According to r2SCAN, ZrNiAs in P63/mmc has a compression modulus of 163 GPa. According to rVV10, NbOClBr2 in C2 (-2.4% [100] uniaxial strain) has a lowest zone-center optical phonon frequency (negative if imaginary) of 42.18 cm^-1. At the SevenNet-l3i5+D3(BJ) (machine-learned potential) level, chalcopyrite MgSiAs2 in I-42d (+3% biaxial strain in the (001) plane, other dimensions held) shows a lowest zone-center optical phonon frequency (negative if imaginary) of 78.69 cm^-1. According to r2SCAN+D3(BJ), 1T-hafnium(IV) selenide (-2% [0001] uniaxial strain) has an average lateral strain of 0.129 %. According to r2SCAN, Ta2CrMn2Fe in C2/m (remark: doubtful) has a DOS within ~0.2 eV of EF of 0.754 states/eV per atom, a spin polarisation near the Fermi level of 7.65 % and a max. atomic spin moment ms of 2.308 μB. According to PET-MAD-S 1.6 (machine-learned potential), SrAg2Au2 in I4/mmm has a compression modulus of 66 GPa. At the PET-MAD-S 1.6 (machine-learned potential) level, Cu2HgTiS4 in I-42m (remark: without LO-TO splitting) shows a highest optical phonon frequency at Γ of 396 cm^-1. At the HSE06 level, Mn2CoNi in I-4m2 shows a DOS within ~0.4 eV of EF of 0.359 states/eV per atom, a spin polarisation near the Fermi level of -31.24 % and a max. atomic spin moment ms of 4.184 μB. At the PET-OMAD-S (machine-learned potential) level, MgZnSi2Sb4 in I-4 shows a C44 of 31.95 GPa, a highest Γ-point phonon frequency of the simulation cell of 333.7 cm^-1, an isotropic Poisson ratio (VRH) of 0.296, a longitudinal wave speed cL in a polycrystal of 4.187 km/s, a vt (polycrystal) of 2.254 km/s and an elastic-constant Debye temperature TD of 245.4 K. According to r2SCANh, BaLi2Te2 in I4/mmm has a theoretical minimum direct band gap of 2.168 eV. According to r2SCAN, Ag3PdAuSn in P1 has an average distance from Pd to its 12 nearest neighbors of 2.918 Å. According to MACE-MPA-0 (machine-learned potential), Pb3SnO in Pm-3m has a G_VRH of 17.32 GPa, a Hill Young's modulus EH of 47.68 GPa, a C11 of 98.31 GPa, a C12 of 47.20 GPa, a C44 of 13.29 GPa and a highest Γ-point phonon frequency of the simulation cell of 85.01 cm^-1. At the HSE06 level, RuPt in P4/mmm shows a DOS within ~0.2 eV of EF of 1.037 states/eV per atom and an average Fermi velocity of 6.038 10⁵ m/s. At the PET-OMat-S (machine-learned potential) level, In2Ga2NAs3 in R3m shows a lowest zone-center optical phonon frequency (negative if imaginary) of 36.27 cm^-1. At the r2SCAN+D3(BJ) level, Ga2Se2S in Cm shows a unit-cell edge length a of 19.21 Å, a unit-cell edge length b of 3.752 Å, a lattice parameter c of 6.153 Å, a crystal density of 4.933 g cm⁻³, an average nearest-neighbor distance of 2.377 Å and a conventional unit cell angle β of 90.48 °. According to BEEF-vdW, Mg3ZnO4 in Imm2 (at 8 GPa) has an atomic volume of 10.9 Å^3/atom.